- amorphous In-Zn oxide (In:Zn = 1:3), Zn atom (neighbours O at 2.03, 2.04, 2.18 and 2.44 Å; H at 1.63 Å; nearest metal Zn at 3.00 Å; 1.63 Å from the defect) at two interstitial H from a split H2 (charge 0; as one H on metal and a hydroxyl; the metals nearest to either H are Zn at 1.6 Å, Zn at 2.3 Å, Zn at 2.4 Å, Zn at 2.4 Å and Zn at 2.6 Å): r2SCAN ΔSCF (remark: not checked against measurements; a learned potential made the glass) ΔBE(Zn 2p) relative to the Zn mean in the defect-free film 0.19 eV